First-principles data

loss of one O atom from adsorbed HCOOH to the Ru(0001) surface, leaving CHOH* and O*, at a CH₂CHCH₂ precoverage of 2.9 per nm², 1.02 nm² cell by rev-vdW-DF2 => O-C distance in the transition state (breaking bond) 1.93 Å, magnitude of the transition state's imaginary frequency (rigid slab) 426 cm-1, net Bader charge on the adsorbate in the transition state -0.83 e, zero-point correction to the forward barrier -0.03 eV